First-principles data

Crystal	Space group	Case	Theory	Unit cell dimension a [Å]	b-axis lattice constant [Å]	Unit-cell parameter c [Å]	Density [g/cm^3]	Nearest-neighbor distance averaged over all atoms [Å]	Minimum distance from Si to its nearest neighbors [Å]
Pt4TiZr2Si4	Immm	-2.4% [010] uniaxial strain	r²SCAN	4.062	6.611	13.01	10.68	2.499	2.358